Computed values

According to ωB97M-V//ωB97X-D3(BJ), gaseous NiCl2(C2H4) (name: dichloro(ethylene)nickel) has a Ni 3d share of the extra electron's orbital in the relaxed anion of 90 %, a Cl 3p share of the extra electron's orbital in the relaxed anion of 10 % and a root-mean-square radius of the extra electron's orbital in the relaxed anion of 1.1 Å.